DFT results

BEEF-vdW gives ZrTi₂Fe₃(110) surface in P4/mmm (4.2 Å thin film) (remark: doubtful) an electron work function of 4.13 eV.
PBEsol gives HgZnSeTe(112̄0) surface in P3m1 (8.6 Å thin film) a γ_surf of 0.15 J m-2.
r²SCAN+D3(BJ) predicts that Sr₆CuAg₅Zn₆ in P6̄2m has a calculated Eg of 0.00 eV.
r2SCAN predicts that Bi₅Se₈(001) surface in F4̄3m (17.9 Å thin film) has a DOS near EF (about ±0.2 eV) of 0.373 states/eV per atom.
vdW-DF3-opt2 gives a substitutional Au impurity at the Mo site in ZrMoSi in Pnma (Au doping level: 12.5%) a DOS near EF (about ±0.4 eV) of 0.496 states/eV per atom.
PET-OMat-S (machine-learned potential) gives MgCdHg₂Se₄ in P1̄ (remark: doubtful: it relaxed to a cell whose proportions differ from the given one's by over 8%) a bulk elastic modulus of 11 GPa.
revTPSS predicts that TaNbVN₃ in P3m1 has a reflectivity R(λ = 589 nm) of 47.48 %, a refractive index n (λ = 589 nm) of 4.519, an extinction coefficient k at 589 nm of 1.990, a refractive index n (λ = 193 nm) of 2.479 and an extinction coefficient k at 193 nm of 2.422.
PBEsol gives Mn₂CoZn(110) surface in F4̄3m (4.0 Å thin film) an avg. NN distance rNN of 2.482 Å, a distance between the top and bottom atomic planes of the slab of 2.943 Å and a shortest interatomic distance d_min of 2.432 Å.
HSE06 predicts that a neutral Ar interstitial defect in ScSb in P6₃/mmc (32-atom cell, Sb-rich growth conditions) (remark: doubtful: it includes the strain energy of another functional's geometry) has a defect formation energy of 6.86 eV.
MS-PBEl gives Sr₃Mg₂ in P4/mmm (remark: doubtful: it includes the strain energy of another functional's geometry) a formation enthalpy of -0.02 eV/atom.
PBEsol predicts that Fe substituting for Ru in V5RuGe2 in P-4m2 (1 in 4) has a DOS near EF (about ±0.4 eV) of 0.637 states/eV per atom.
r2SCAN gives a substitutional Ga impurity at the Zn site in CsZn₄P₂As in P4/mmm (1 out of 16) a calculated energy of the lowest unoccupied state relative to the highest occupied state of 0.000 eV.
HSE06 predicts that a substitutional Cu impurity at the Mg site (site 2 of 2) in Mg₂SiO₄ in P3̄m1 (1 out of 12) has a substitution energy of 4.74 eV.
SCAN+rVV10 gives the (001) surface of IrInO4 in P2/c (7.9 Å film) an electron work function of 6.00 eV.
PBEsol gives Ca2Zn11CuGe4 in I4/mmm a volume of 16.3 Å^3/atom.
r2SCAN predicts that Mn in R3̄m has a DOS near EF (about ±0.2 eV) of 1.302 states/eV per atom and an average vF of 2.996 10⁵ m/s.
r²SCAN+rVV10 predicts that ZrTiTeSe₂S in P2/m has a calculated Eg of 0.00 eV.
LDA gives Ta₄W₈PS₁₉Se₄ in P1 a DOS near EF (about ±0.4 eV) of 0.413 states/eV per atom.
r²SCAN+D3(BJ) predicts that a 2D slab of BiSbSe₃ in Pmn2₁ (3 monolayers) has an electron effective mass of 0.25 m_e.
PBEsol gives Ba2Pt2InSnGe4 in P4mm a volume of 22.9 Å^3/atom.
r²SCAN+rVV10 gives NbCoP in Pnma a formation enthalpy of -0.90 eV/atom.
r2SCAN predicts that Hg₂Zn₃SeS₃Te in Pm has a formation enthalpy of -0.53 eV/atom.
r²SCAN+D4 predicts that MgZnIn₄O₈ in R3m (remark: doubtful: it includes the strain energy of another functional's geometry) has a formation enthalpy of -2.02 eV/atom.
r2SCAN predicts that a substitutional B impurity at the Si site (site 2 of 4) in CSi₇ in P4̄m2 (1 out of 28) has an a-axis lattice constant of 3.603 Å, a c of 10.43 Å, a mean dopant–neighbour distance over the 4 closest atoms of 1.996 Å and a relative change in volume per atom of -2.461 %.
HSE06 predicts that Fr₂NiCl₆ in Fm3̄m has a volume of 32.8 Å^3/atom.
HSE06 gives Bi substituting for Zn (site 3 of 7) in MgZn7S7Te in P1 (1 in 14) (remark: doubtful: it includes the strain energy of another functional's geometry) a substitution energy of 3.42 eV.
PBEsol predicts that Ca₂Cu₂Ga(010) surface in C2/c (11.1 Å thin film) has a DOS near EF (about ±0.2 eV) of 0.635 states/eV per atom.
HSE06 predicts that a neutral Se-on-S antisite (site 2 of 4) in MgZn₃S₂Se₂ in P3m1 (64-atom host supercell) has a calculated widest DOS gap near the Fermi level EF of 2.481 eV and a calculated energy of the lowest unoccupied state relative to the highest occupied state of 2.481 eV.
WC predicts that a substitutional Mo impurity at the Al site in beta1-Cu₃Al (1 out of 8) has a DOS near EF (about ±0.4 eV) of 0.400 states/eV per atom, a spin polarization near the Fermi level of -3.44 %, a net magnetic moment of the simulation cell (spin only) of 1.788 μB and a largest single-site spin moment (m_max) of 1.034 μB.
HISS predicts that V₂Rh₂In in I4/mmm has a volume of 14.4 Å^3/atom.
vdW-DF3-opt1 predicts that a neutral In-on-P antisite (site 4 of 4) in In₆NP₄As in P3m1 (36-site supercell, all Δμ = 0 relative to the elemental phases) has a defect formation energy of 2.26 eV.
vdW-DF3-opt2 gives a neutral P vacancy (next to 3 B) in Ga2B3P5 in Imm2 (30-atom cell, from the pure elements) (remark: doubtful: it includes the strain energy of another functional's geometry) a defect formation energy of 2.72 eV.